DFT results

Compound & Functional & Result \\
\hline
danburite (CaSi$_{2}$B$_{2}$O$_{8}$) & G0W0 with the Bethe-Salpeter equation (from r²SCAN) & calculated G0W0+BSE optical gap 8.29 eV; lowest zero-momentum exciton energy E$_{X}$ (G0W0/BSE) 8.29 eV; calculated exciton binding energy included in the optical gap 0.88 eV \\
silicon containing 10^17.9 boron atoms per cm³ and grown at 1200 °C & r²SCAN & log₁₀(p/cm⁻³) 17.85; acceptor binding energy 0.0274 eV; common logarithm of the solubility per cubic centimeter 20.15; dopant supersaturation -0.829 eV \\